DFT results

compound	space group	method	result
InGa2AlSb4	Cm	DFT (PBE)	formation energy per atom -0.13 eV atom⁻¹
lutetium bismuth aluminum oxide (LuBiAl2O6)	P4/mmm	DFT (PBEsol)	atomic volume 10.2 Å³/atom